DFT results

Q: What does r²SCAN + spin-orbit coupling give for YAg3Sc2Te6 (C2/m)?
A: The valence spin splitting is 0.00 meV, the valence spin splitting coefficient α is 0.00 eV Å, the conduction spin splitting is 0.00 meV and the conduction spin splitting coefficient α is 0.00 eV Å.

Task: estimate the r²SCAN+rVV10 result for ZnAu₂SiTe₄ (I-42m).
Answer: interband ε2 (0.5 eV) 3.4, interband ε2 (0.75 eV) 4.3, interband ε2 (1 eV) 6.9, interband ε2 (1.25 eV) 6.9, interband ε2 (1.5 eV) 6.9 and interband ε2 (2 eV) 6.1

Task: estimate the r²SCAN+U result for SrCaMnRuO₆ (P2₁).
Answer: calculated band gap 0.00 eV

Task: estimate the HSE06 result for CsPuHBr6 (P1).
Answer: calculated least direct gap 2.10 eV

Q: What does r2SCAN give for Cu₂SiSeS₂ (Imm2)?
A: The r2SCAN gap without the coupling is 0.51 eV.

Task: estimate the r²SCAN+rVV10 shifted to the HSE06 gap result for francium copper chloride (FrCuCl₂) (Cmcm).
Answer: refractive index at long wavelengths 1.84, electronic permittivity 3.39, refractive index at 589 nm 1.88, birefringence at long wavelengths 0.078, birefringence at 589 nm 0.092 and Abbe number 33

Task: estimate the r2SCAN result for Zn₃Al₅ intermetallic (P4/mmm).
Answer: wavelength (dip in reflectance) 670 nm and reflectance (dip in reflectance) 80 %

Task: estimate the r²SCAN+rVV10 result for C₂H₈Li₂N₁₀O₃ (P-1).
Answer: mean electron effective mass 6.40 m_e